Simulation summary

With r2SCAN+rVV10+SOC, we obtain for Li2Ta2SeS3 [P3m1] a calculated band gap E$_{g}$ of 0.8 eV.